DFT results

1. Sn₃Si₄Ge₇ (R3m), ordered R3m structure with 14% unlike-atom pairs: PET-OMat-S (machine-learned potential) energy per atom referenced to the R3m-ordered phase with 29% unlike pairs -0.773 meV per atom